- HfZrMoN2 [Cm]: r2SCAN density 10.01 g/cm^3, mean nearest-neighbor separation 2.175 angstrom, unit-cell edge length a 9.913 angstrom, unit-cell edge length b 4.527 angstrom, lattice constant c 6.369 angstrom, cell angle beta (conventional cell) 113.9 degrees
- Ga6 Nb5 [Cmmm, no. 65]: r2SCAN density 8.132 g/cm^3, mean nearest-neighbor separation 2.521 angstrom, unit-cell edge length a 3.829 angstrom, unit-cell edge length b 27.11 angstrom, lattice constant c 3.473 angstrom, mean first-shell distance ⟨R⟩ for the Nb site 2.991 angstrom
- Cu5 Ni1 Pt4 [P4/mmm, no. 123]: PBEsol density 15.01 g/cm^3, mean nearest-neighbor separation 2.566 angstrom, unit-cell edge length a 2.727 angstrom, lattice constant c 17.21 angstrom, average of the 12 shortest interatomic distances from the Ni site 2.535 angstrom
- TiRe3S4Se4 [P3m1]: r2SCAN+D3(BJ) density 7.446 g/cm^3, mean nearest-neighbor separation 2.433 angstrom, unit-cell edge length a 3.329 angstrom, lattice constant c 24.41 angstrom, average of the 6 shortest interatomic distances from the Re site 2.449 angstrom
- Au2 Mo1 O4 [Fd-3m, no. 227]: HSE06 density 8.667 g/cm^3, mean nearest-neighbor separation 1.987 angstrom, unit-cell edge length a 9.469 angstrom, average of the 6 shortest interatomic distances from the Au site 2.543 angstrom
- CoNi2Si2 [I4/mmm]: r2SCAN density 6.237 g/cm^3, mean nearest-neighbor separation 2.345 angstrom, unit-cell edge length a 3.460 angstrom, lattice constant c 10.34 angstrom, average of the 8 shortest interatomic distances from the Co site 2.698 angstrom
- V4Pd5Pt3 [C2]: r2SCAN density 12.82 g/cm^3, mean nearest-neighbor separation 2.661 angstrom, unit-cell edge length a 9.014 angstrom, unit-cell edge length b 8.328 angstrom, lattice constant c 4.650 angstrom, cell angle beta (conventional cell) 101.3 degrees
- Co2 Fe1 Si1 [P4/mmm, no. 123]: PBEsol density 7.939 g/cm^3, mean nearest-neighbor separation 2.364 angstrom